{"formula": "Ni6BSi2", "sg": "P-62m", "xc": "PBEsol", "density of electronic states g(E) within roughly 0.2 eV on either side of the Fermi level [states/eV per atom]": 0.443}
{"formula": "GeSi3", "sg": "P-4m2", "case": "-3% biaxial strain in the (100) plane", "xc": "PBE", "V/N [Å³ per atom]": 20.4}